{"compound": "Al₃Sc", "space_group": "Pm3̄m, cubic", "system": "P randomly substituted for Al, 12.0 defects per 100 lattice sites, i.e. 16% of the Al sublattice, static lattice, directionally averaged", "method": "PBEsol + Kubo-Greenwood", "residual resistivity [μΩ cm]": 80.6, "residual resistivity per defect concentration [μΩ cm per % of sites]": 6.7}
{"compound": "CoSi2", "space_group": "Fm-3m", "system": "randomly placed Ga atoms on Si sites, 2.9 per 100 lattice sites, or 4% of the Si sites, atoms at rest, averaged over directions", "method": "LDA + Kubo-Greenwood on PBEsol geometries", "remark": "the extrapolation to zero broadening is over 20% unsure", "residual resistivity [μΩ cm]": 4.2, "residual resistivity per defect concentration [μΩ cm per % of sites]": 1.4}
{"compound": "amorphous Ru72Mo18N10", "system": "melt-quenched, atoms at rest", "method": "r2SCAN + Kubo-Greenwood on PBEsol geometries", "remark": "this method missed its lab check on glasses; a learned potential made the glass", "residual resistivity [μΩ cm]": 114}
{"compound": "Rh", "space_group": "Fm3̄m, cubic", "system": "Re randomly substituted for Rh, defect-to-lattice-site ratio 2.9:100, frozen ions, orientationally averaged", "method": "LDA + Kubo-Greenwood on PBEsol geometries", "residual resistivity [μΩ cm]": 5.0, "residual resistivity per defect concentration [μΩ cm per % of sites]": 1.7}
{"compound": "TiSi₂", "space_group": "Fddd, orthorhombic", "system": "Re randomly substituted for Ti, 11.9 defects per 100 lattice sites, i.e. 36% of the Ti sublattice, static lattice, directionally averaged", "method": "r2SCAN + Kubo-Greenwood on PBEsol geometries", "residual resistivity [μΩ cm]": 264, "residual resistivity per defect concentration [μΩ cm per % of sites]": 22}
{"compound": "TiN", "space_group": "Fm3̄m, cubic", "system": "Ta randomly substituted for Ti, 2.9 defects per 100 lattice sites, i.e. 6% of the Ti sublattice, static lattice, directionally averaged", "method": "r2SCAN + Kubo-Greenwood on PBEsol geometries", "remark": "the extrapolation to zero broadening is over 20% unsure; spin-orbit coupling, which is left out, could raise it", "residual resistivity [μΩ cm]": 1.5, "residual resistivity per defect concentration [μΩ cm per % of sites]": 0.52}
{"compound": "IrAl", "space_group": "Pm3̄m, cubic", "system": "F randomly substituted for Ir, 6.1 defects per 100 lattice sites, i.e. 12% of the Ir sublattice, static lattice, directionally averaged", "method": "PBEsol + Kubo-Greenwood", "remark": "spin-orbit coupling, which is left out, would probably raise it; many defects may have changed form on relaxing; not fully relaxed", "residual resistivity [μΩ cm]": 140, "residual resistivity per defect concentration [μΩ cm per % of sites]": 23}
{"compound": "NiAl", "space_group": "Pm-3m", "system": "randomly placed F atoms on Ni sites, 2.8 per 100 lattice sites, or 6% of the Ni sites, atoms at rest, averaged over directions", "method": "r2SCAN + Kubo-Greenwood on PBEsol geometries", "remark": "many defects may have changed form on relaxing", "residual resistivity [μΩ cm]": 30.8, "residual resistivity per defect concentration [μΩ cm per % of sites]": 11}
{"compound": "amorphous Ti48Si12N40", "system": "melt-quenched, atoms at rest", "method": "LDA + Kubo-Greenwood on PBEsol geometries", "remark": "the same calculation in r2SCAN missed its lab check on glasses; quenched so fast that a real film may be bonded otherwise; a learned potential made the glass", "residual resistivity [μΩ cm]": 242}
{"compound": "ScSi", "space_group": "Cmcm", "system": "randomly placed Si vacancies, 6.2 per 100 lattice sites, or 12% of the Si sites, begun with parallel moments, atoms at rest, averaged over directions, two spin channels in parallel", "method": "r2SCAN + Kubo-Greenwood on PBEsol geometries", "remark": "over 15% unsure, as the sampled cells differ; spin mixing could raise it; from only two cells; this functional tends to overestimate metals' moments; relaxed without spin", "residual resistivity [μΩ cm]": 119, "residual resistivity per defect concentration [μΩ cm per % of sites]": 19}
{"compound": "Al", "space_group": "Fm3̄m, cubic", "system": "Ru randomly substituted for Al, defect-to-lattice-site ratio 5.8:100, frozen ions, orientationally averaged", "method": "r2SCAN + Kubo-Greenwood on PBEsol geometries", "residual resistivity [μΩ cm]": 34.6, "residual resistivity per defect concentration [μΩ cm per % of sites]": 6.0}
{"compound": "LaSi2", "space_group": "I41/amd", "system": "randomly placed La atoms on Si sites, 6.2 per 100 lattice sites, or 9% of the Si sites, atoms at rest, averaged over directions", "method": "r2SCAN + Kubo-Greenwood on PBEsol geometries", "remark": "from only two cells; the lattice partly rebuilt itself on relaxing; a cell changed shape, which a film might not allow", "residual resistivity [μΩ cm]": 108, "residual resistivity per defect concentration [μΩ cm per % of sites]": 17}
{"compound": "CoAl", "space_group": "Pm3̄m, cubic", "system": "C atoms randomly occupying interstitial sites, 2.8 defects per 100 lattice sites, initialized ferromagnetically, no phonons, orientationally averaged, Mott two-current model without spin mixing", "method": "PBEsol + Kubo-Greenwood", "remark": "not checked against measurements; spin mixing could raise it", "residual resistivity [μΩ cm]": 87.0, "residual resistivity per defect concentration [μΩ cm per % of sites]": 31}
{"compound": "Ta₇₂Si₁₈N₁₀ with an amorphous structure", "system": "static configuration from a melt quench", "method": "LDA + Kubo-Greenwood on PBEsol geometries", "remark": "the same calculation in r2SCAN missed its lab check on glasses; quenched so fast that a real film may be bonded otherwise; a learned potential made the glass", "residual resistivity [μΩ cm]": 172}
{"compound": "RuAl", "space_group": "Pm3̄m, cubic", "system": "Ru randomly substituted for Al, defect concentration 11.8 per 100 sites overall, 24% on the Al sublattice, FM starting configuration, frozen lattice, orientationally averaged, 1/ρ = 1/ρ_↑ + 1/ρ_↓", "method": "LDA + Kubo-Greenwood on PBEsol geometries", "remark": "spin mixing could raise it", "residual resistivity [μΩ cm]": 131, "residual resistivity per defect concentration [μΩ cm per % of sites]": 11}